Simulation summary

According to DFT-r2SCAN, LaNi<sub>4</sub>Al (space group No. 65) has a density of 7.584 g/cm3, a ⟨d<sub>NN</sub>⟩ of 2.525 angstrom, a cell length a of 5.158 angstrom, a lattice parameter b of 8.450 angstrom, a c lattice constant of 4.026 angstrom and a ⟨d<sub>NN</sub>⟩ (Al site, 8-fold coordination) of 2.471 angstrom. At the DFT-r2SCAN level, In3Al2GaN5Sb (space group Cm) shows a density of 5.681 g/cm3, a ⟨d<sub>NN</sub>⟩ of 2.028 angstrom, a cell length a of 12.27 angstrom, a lattice parameter b of 3.307 angstrom, a c lattice constant of 10.29 angstrom and an angle between the a and c axes of the conventional cell of 112.5 °. At the DFT-PBEsol level, europium(III) fluoride (space group No. 176) shows a density of 6.127 g/cm3, a ⟨d<sub>NN</sub>⟩ of 2.319 angstrom, a cell length a of 5.979 angstrom, a c lattice constant of 3.658 angstrom and a ⟨d<sub>NN</sub>⟩ (F site, 11-fold coordination) of 2.641 angstrom. In the lab, EuF3 (orthorhombic, Pnma) shows a density of 6.78 g/cm³. At the DFT-HSE06 level, BaAgAuSiTe3Se (space group P1) shows a density of 6.089 g/cm3, a ⟨d<sub>NN</sub>⟩ of 2.601 angstrom, a cell length a of 6.817 angstrom, a lattice parameter b of 6.887 angstrom, a c lattice constant of 7.037 angstrom and a mean first-shell distance at the Ba site of 3.507 angstrom. At the DFT-PBEsol level, Zr<sub>4</sub>MnCu (space group No. 123) shows a density of 7.387 g/cm3, a ⟨d<sub>NN</sub>⟩ of 2.773 angstrom, a cell length a of 3.177 angstrom, a c lattice constant of 10.77 angstrom and a mean first-shell distance at the Zr site of 3.058 angstrom. According to DFT-r2SCAN, Pt2Cu3Ga2 (space group R3m) has a density of 12.34 g/cm3, a ⟨d<sub>NN</sub>⟩ of 2.594 angstrom, a cell length a of 2.785 angstrom, a c lattice constant of 43.29 angstrom and a ⟨d<sub>NN</sub>⟩ (Ga site, 12-fold coordination) of 2.687 angstrom. According to DFT-r2SCAN, InSbTe<sub>2</sub> (space group No. 12) (external pressure of 4 GPa) has a density of 6.896 g/cm3, a ⟨d<sub>NN</sub>⟩ of 3.086 angstrom, a minimum first-shell distance around Te of 3.066 angstrom and a relative change in volume ΔV/V<sub>0</sub> of -21.67 %. According to DFT-PBEsol, rock-salt scandium bismuthide (space group No. 225) has a density of 8.055 g/cm3, a ⟨d<sub>NN</sub>⟩ of 2.969 angstrom, a cell length a of 5.938 angstrom and a ⟨d<sub>NN</sub>⟩ (Sc site, 6-fold coordination) of 2.969 angstrom. When ScBi (Fm-3m) is measured, a = 5.95 Å (NaCl type).